Computed values

MACE-MPA-0 (machine-learned potential) run on GaIn2AlN4 [No. 82] finished: bulk modulus K = 137 GPa
r2SCAN+SOC run on AuIr2La3Mg3 [No. 189], (10-10) slab, 19.6 Å film (remark: doubtful: it includes the strain energy of another functional's geometry) finished: E_surf = 0.94 J/m2
HSE06 run on Cd5Pb2Te7 [No. 1], neutral Te vacancy defect (Vac_Te) (site 7 of 7), 28-atom cell finished: theoretical largest energy gap near the Fermi level = 1.548 eV, theoretical HOMO-LUMO gap = 1.548 eV
HSE06 run on Al3PO7 [No. 160], neutral Al vacancy defect (Vac_Al), 33-atom cell finished: average nearest-neighbor outward relaxation at the defect site = 0.162 Å, maximum host-atom displacement Δr_max = 0.410 Å
r²SCAN run on RuMoV [No. 129], (100) slab, 4.5 Å film (remark: doubtful) finished: E_surf = 3.17 J/m2
r²SCAN run on fergusonite TaGdO4 [No. 15], Re replacing Ta (Re_Ta), 25% Re finished: total magnetic moment per cell = 30 Bohr magnetons, maximum local spin moment = 6.945 Bohr magnetons
r²SCAN run on Bi2MnMgS4Cl2 [No. 12], (010) slab, 3.8 Å film (remark: not the ground state) finished: magnetic moment per atom = 0.50 Bohr magnetons per atom
revTPSS run on Pt2SnSe6, Pb replacing Sn (Pb_Sn) in a sheet, 1 in 4 finished: theoretical largest energy gap near the Fermi level = 1.337 eV, theoretical HOMO-LUMO gap = 1.337 eV
HSE06 run on Ni12Pt2MoCr [No. 65] finished: average DOS within approximately ±0.4 eV of the Fermi level = 0.429 states/eV per atom, spin polarization around the Fermi energy = -10.77 %, maximum local spin moment = 3.345 Bohr magnetons
HSE06+D3(BJ) run on VMoS2Se2 [Cm] finished: theoretical E_gap = 0.00 eV
LDA run on PtNiCu3 [Imm2], (010) surface, 7.0 Å film (remark: doubtful: it includes the strain energy of another functional's geometry) finished: E_surf = 2.18 J/m2
PBEsol run on CoV5 [No. 65], neutral vanadium vacancy defect (Va_V) (next to 4 Co and 4 V), 36-atom cell finished: average DOS within approximately ±0.4 eV of the Fermi level = 1.161 states/eV per atom
HSE06 run on RbCs3Te2Cl8Br4 [No. 115] finished: mixing enthalpy with respect to I4/mmm Cs2TeCl4Br2 and I4/mmm Rb2TeCl4Br2 = 0.719 meV atom⁻¹
PBEsol run on Nb5W4Al [P4/mmm], (101) surface, 9.5 Å film finished: E_surf = 3.28 J/m2
LDA run on Sn3Te4 [No. 166], neutral Ne in an interstitial position (Ne_i), 28-atom cell, Sn-rich (remark: doubtful: it includes the strain energy of another functional's geometry) finished: defect formation enthalpy ΔH_f = 0.41 eV
r2SCAN+D3(BJ) run on Cd2Zn3Te5 [Cm], Al substituting for Cd (site 2 of 2), 1 in 6 finished: substitutional energy = 1.45 eV
HSE12s run on GaCo6MgC2 [No. 225], neutral C vacancy defect (Vac_C), 40-atom cell finished: average DOS within approximately ±0.4 eV of the Fermi level = 0.211 states/eV per atom, spin polarization around the Fermi energy = -24.98 %, total magnetic moment per cell = 43.25 Bohr magnetons, maximum local spin moment = 2.128 Bohr magnetons
MACE-MPA-0 (machine-learned potential) run on Cu3Sr2O5 [No. 65], (100) slab, 7.8 Å film finished: E_surf = 0.75 J/m2
HSE06 run on Pd12Y4PS15 [No. 155] finished: average DOS within approximately ±0.4 eV of the Fermi level = 0.233 states/eV per atom
PBEsol+D3(BJ)-ATM run on Ba2P [No. 227], (001) slab, 16.4 Å film finished: E_surf = 0.46 J/m2
WC run on CuSrSF [No. 129], P replacing S (P_S), 1 in 8 (remark: doubtful) finished: total magnetic moment per cell = 0.234 Bohr magnetons, maximum local spin moment = 0.054 Bohr magnetons
HSE06 run on Al5PtIr4 [No. 123] finished: average DOS within approximately ±0.2 eV of the Fermi level = 0.122 states/eV per atom
HSE06 run on TiNa2O3, thin film exposing the (001) face, about 8 Å thick, with Li for the outermost Na finished: ionisation energy = 7.31 eV
MS1 run on Pd2YSi [No. 194] finished: average DOS within approximately ±0.4 eV of the Fermi level = 0.449 states/eV per atom